Calculated properties

With r2SCAN+rVV10, we obtain for gallium at the aluminum position (6-fold site) in CaY₂Cu₂Al₇ (R-3m) (1 in 28) a density of states within about 0.4 eV of the Fermi level of 0.368 states/eV per atom.